compound, symmetry, case, theory, remark, result
AuCuIn, Cmcm, biaxially strained by +1% in the (001) plane, DFT (PBE), -, maximum first-shell bond length around copper 2.840 angstrom; ε⊥ (normal to the (001) plane) -1.079 %
AgAuS, Fddd, "+2.4% biaxial strain in (001), no Poisson relaxation", DFT (PBEsol), -, strain-induced change in total energy 10.35 meV per atom; mean in-plane stress (negative in compression) 3.292 GPa
Li₈SrCaB₄O₁₂, P2/m, -, HSE06@PBE, -, calculated Eg (direct) 6.259 eV
Ta₃PtSi₄, Pm, -, MACE-MPA-0 (machine-learned potential), doubtful: it relaxed to a cell whose proportions differ from the given one's by over 8%, arithmetic mean of the Voigt and Reuss shear moduli 36.62 GPa; modulus of elasticity (Hill average) 103.3 GPa